Simulation summary

compound & symmetry & case & method & remark & surface energy [J/m2] \\
\hline
CaMnFeGe$_{2}$ & I$\bar{4}$m2 & (100) surface, 5.8 Å thick film & PBEsol & - & 1.58 \\
Ti2Co3Al2 & R3m & (11-20) surface, 5.5 Å film & r²SCAN & doubtful: the cells may differ in a second way, such as a distortion that only some of them made, so their differences needn't come from the stated change & 1.54 \\
Cs$_{2}$Se & Fdd2 & (010) surface, 4.8 Å thick film & HSE06 & doubtful: it includes the strain energy of another functional's geometry & 0.04 \\
CoPt3Ni2 & C2/m & (010) surface, 8.0 Å film & PBEsol & - & 2.47 \\
La$_{2}$NSeF & C2/m & (110) surface, 11.4 Å thick film & r²SCAN+SOC & doubtful: it includes the strain energy of another functional's geometry & 0.90 \\
MgCdZn$_{2}$Te$_{4}$ & R3m & (11$\bar{2}$0) surface, 11.0 Å thick film & PET-OMat-S (machine-learned potential) & - & 0.22 \\
TiZnGa & P$\bar{6}$m2 & (11$\bar{2}$0) surface, 4.2 Å thick film & PBEsol & - & 1.54 \\
In5N2As2Sb & Cm & (010) surface, 8.0 Å film & PET-MAD-S 1.6 (machine-learned potential) & - & 0.50 \\
RuO$_{2}$ & C2/m & (100) surface, 13.8 Å thick film & r²SCAN+rVV10 & - & 1.51 \\
PdNiTe & Pnma & (010) surface, 7.5 Å thick film & r²SCAN & - & 0.87 \\
UMn$_{4}$P$_{2}$ & P4$_{2}$/mnm & (001) surface, 8.9 Å thick film & LDA & doubtful & 3.20 \\
Ni$_{2}$AuCuSn$_{4}$ & P$\bar{3}$m1 & (10$\bar{1}$0) surface, 3.5 Å thick film & PBEsol & - & 0.99 \\
MgScGa & Pnma & (001) surface, 16.6 Å film & LDA & doubtful: it includes the strain energy of another functional's geometry & 1.43 \\
MnZnF$_{4}$ & P2$_{1}$/c & (010) surface, 7.2 Å thick film & SOGGA & not the ground state; doubtful: it includes the strain energy of another functional's geometry & 0.50 \\
BaCuSi & P-6m2 & (11-20) surface, 8.2 Å film & LDA & doubtful: it includes the strain energy of another functional's geometry & 0.90 \\
HfRuGa & P$\bar{6}$2m & (10$\bar{1}$0) surface, 6.1 Å thick film & r²SCAN & - & 2.55 \\